Computed values

[rev-vdW-DF2] transition state for B diffusion into the ferromagnetic Ni(111) surface, 2.1 × 10¹⁴ B atoms/cm², between the preferred subsurface site in the top 2.15 Å and the preferred site 2.15–4.3 Å deep: ν⊥(B) (lower of two modes perpendicular to the path, fixed host) = 453 1/cm, B local vibrational mode (LVM) frequency, higher of two normal to the migration path, host frozen = 678 1/cm